Simulation summary

CoNi5 (space group P-62m), +1% biaxial strain in the (0001) plane by r²SCAN => magnetic moment per atom 0.91 μB per atom